τ-MnAl, iridium-for-manganese substitution (IrMn), substitution level 1/16
functional: PBEsol+DMFT
long-time d-shell moment in the paramagnet (maximum over sites): 2.645 μB
largest instantaneous d-shell moment m_inst: 3.001 μB

Fe5Rh(100) in C2/m, monoclinic, thickness t = 8.6 Å
functional: PBEsol+DMFT
long-time d-shell moment in the paramagnet (maximum over sites): 2.797 μB
largest instantaneous d-shell moment m_inst: 2.943 μB

MoPt2Cu in P4/mmm
functional: PBEsol+DMFT
long-time d-shell moment in the paramagnet (maximum over sites): 0.171 μB
largest instantaneous d-shell moment m_inst: 1.780 μB
m*/m_band: 1.078

Fe2PdNi6(001) in C2/m, monoclinic, thickness t = 21.4 Å
functional: PBEsol+DMFT
long-time d-shell moment in the paramagnet (maximum over sites): 2.618 μB
largest instantaneous d-shell moment m_inst: 2.801 μB

TiCoPtAl in R3m, rhombohedral, gold-for-platinum substitution (AuPt), substitution level 1/8
functional: PBEsol+DMFT
long-time d-shell moment in the paramagnet (maximum over sites): 1.086 μB
largest instantaneous d-shell moment m_inst: 1.598 μB

MgMnRhPt(110) in F-43m, cubic, thickness t = 4.3 Å
functional: PBEsol+DMFT
long-time d-shell moment in the paramagnet (maximum over sites): 3.913 μB
largest instantaneous d-shell moment m_inst: 4.020 μB

Ti2CoCu2 in I4/mmm, tetragonal
functional: PBEsol+DMFT
long-time d-shell moment in the paramagnet (maximum over sites): 0.518 μB
largest instantaneous d-shell moment m_inst: 1.650 μB
m*/m_band: 1.424

ZnBi2MnO6 in R3, rhombohedral, neutral hydrogen at an interstitial site (H_{i}), 30-atom host supercell
functional: PBEsol+DMFT
long-time d-shell moment in the paramagnet (maximum over sites): 3.863 μB
largest instantaneous d-shell moment m_inst: 3.950 μB